Computed values

With r2SCAN meta-GGA, we obtain for Mn on Ge's site in GeSi3 [P-4m2] (an ordered alloy) a unpaired electrons (charge +1) of 2, a unpaired electrons (charge 0) of 3, a unpaired electrons (charge -1) of 4, a local moment on the Mn atom (charge +1, in its PAW sphere) of 3.21 μB, a local moment on the Mn atom (charge 0, in its PAW sphere) of 3.40 μB and a local moment on the Mn atom (charge -1, in its PAW sphere) of 3.63 μB.
With RPBE on rescaled r²SCAN geometries, we obtain for O in an interstitial position (O_i) in cubic Ag [No. 225] (under 1 bar each of H2O and H2, if no compound forms) (remark: the same calculation in r2SCAN missed its lab check on heats of solution) a log10 of the solubility in O atoms per host atom (100 °C) of -38.0, a log10 of the solubility in O atoms per host atom (400 °C) of -21.8 and a log10 of the solubility in O atoms per host atom (800 °C) of -14.2.
With harmonic transition-state theory on optB88-vdW//rev-vdW-DF2, we obtain for the reaction C2* → 2 C* on Si-terminated PtSi(011) (axes b < a < c) (remark: the same calculation in rev-vdW-DF2 missed its lab check on barriers; the surface itself rearranges) a log10 of the forward rate constant in s⁻¹ (200 °C) of -14.2, a log10 of the forward rate constant in s⁻¹ (300 °C) of -9.6, a log10 of the forward rate constant in s⁻¹ (400 °C) of -6.3 and a log10 of the backward rate constant in s⁻¹ (300 °C, per site at unit coverages) of 6.8.
With HSE06 hybrid DFT, we obtain for Mg on Si's site next to interstitial H in α-quartz SiO2 [P3221] (charge 0, spin 1/2, about C1 symmetry, nucleus: O with 1 Si at 1.61 Å and 1 Mg at 1.89 Å, with the most spin) an isotropic ¹⁷O hyperfine coupling a of -30.7 MHz, an axial ¹⁷O hyperfine coupling b (A∥ = a + 2b) of -76.0 MHz, a quadrupole coupling eQVzz/h of ¹⁷O of -7.68 MHz, a field-gradient asymmetry η of 0.83, a net spin on the atom (in its Voronoi cell) of 0.484 electrons and a net s spin on the atom (in its PAW sphere) of 0.007 electrons.
Calculations on the reaction of [VO2(OH)2]⁻ with H4SiO4 in water to give [VO2(H3SiO4)(OH)]⁻ and H2O (ligand, in any protonation state: silicate) with ωB97M-V/SMD//B3LYP-D4 with 12 explicit outer waters plus a DLPNO-CCSD(T) correction found without them (remark: not checked against measurements, and ωB97M-V/SMD's mean absolute error on binding constants is 1.8 log units; a large T1 diagnostic) yield a log10 of the equilibrium constant at 25 °C of 2.8.
With HISS, we obtain for a-InGaZnO (In:Ga:Zn = 1:1:4) with one O atom replaced by F (at an O site originally bonded to Ga at 1.84 Å, Zn at 1.99 Å, In at 2.18 Å, Zn at 2.25 Å) (remark: a learned potential made the glass; not checked against measurements; one site in one model) a reaction energy of filling the O vacancy (negative if favourable) (from ½F2, charge 0 when empty and +1 when filled, Fermi level at the conduction band minimum) of -4.53 eV and a reaction energy of filling the O vacancy (negative if favourable) (from ½F2, charge +2 when empty and +1 when filled, Fermi level at the conduction band minimum) of -5.48 eV.
With ωB97M-V/C-PCM//B3LYP-D4, we obtain for the conversion of HF and Ga(OH)2(SbH2)(H2O) to GaF(OH)2(H2O) and SbH3 in an aqueous medium (undissociated molecules at 1 mol/L in pure water, no explicit solvent) (remark: checked against only a few measurements) a Gibbs energy of reaction at 25 °C of -39.2 kJ/mol.
Calculations on Os on the Ga site (Os_Ga) in monoclinic InGaZnO4 [No. 10] (Ga and Zn ordered in rows, charge +2, spin 1/2, about Cs symmetry, nucleus: O with 1 Os at 1.98 Å and 3 In at 2.25 to 2.28 Å, 1.98 Å from the atom with the most spin) with r²SCAN on HSE06 geometries yield a quadrupole coupling eQVzz/h of ¹⁷O of -3.46 MHz and a net spin on the atom (in its Voronoi cell) of 0.062 electrons.
Calculations on [ReO3F(OH)]⁻ dissolved in water (distorted trigonal bipyramidal, singlet) with ωB97M-V/SMD//B3LYP-D4 with no outer waters yield a Wiberg bond order from Re to F of 0.36, a lowest Wiberg bond order from Re to oxo of 1.48, a highest Wiberg bond order from Re to oxo of 1.53 and a Wiberg bond order from Re to hydroxide of 0.69.
Calculations on gaseous SiF2(NH3) (name: amminedifluorosilicon) with B2GP-PLYP-D3(BJ)//ωB97X-D3(BJ) (remark: not checked against measurements) yield a vertical ionization energy of 8.72 eV and an adiabatic ionization energy of 7.90 eV.
With r2SCAN meta-GGA, we obtain for In on the Si site (In_Si) in β-Si3N4 a unpaired electrons (charge 0) of 1, a unpaired electrons (charge -1) of 0.0 and a unpaired electrons (charge -3) of 0.0.
With r2SCAN meta-GGA, we obtain for Ti_Si at a 90° Si-core Shockley partial on the (0001) basal plane of hexagonal SiC [No. 186] (4H polytype, Burgers vector 1/3⟨1-100⟩, line along ⟨11-20⟩, glide plane (0001), core structure: glide set, with the double-period reconstruction, one defect per 12.3 Å of line) (remark: this method missed its lab check in Si) a binding energy to the dislocation (positive if they attract, Fermi level 0.48 eV above the valence band) of 0.94 eV and a binding energy to the dislocation (positive if they attract, Fermi level 2.4 eV above the valence band) of 1.12 eV.